Formula	Space group	Case	Theory	Remark	Calculated band gap [eV]
Mn3Fe2Se6	P31m	-	HSE	-	1.65
NiTaTe2	Pmna, no. 53	-	r²SCAN+rVV10	-	0.00
BaCd2Sb2	P-3m1, no. 164	-	HSEsol	-	0.51
NbO(AsO4)	P4/n, no. 85	-	r²SCAN	-	3.64
Lu2Te3	R-3m, no. 166	-	HSE	-	1.49
Ruddlesden-Popper Sr3Hf2O7	Cmc21, no. 36	-	HSE	-	5.84
Hf3TeSe2S3	Cm, no. 8	-	HSE	-	1.24
buetschliite (K2Ca(CO3)2)	-	-	GGA-PBE	-	4.35
AgMnF6	P-1, no. 2	-	GGA-PBE	-	0.40
PmBi	F-43m, no. 216	no spin	r²SCAN	4f levels left out	1.51
Mn7O12	C2/m, no. 12	-	r²SCAN+U	-	1.60
NaSnN	P63mc, no. 186	-	r²SCANh	-	1.94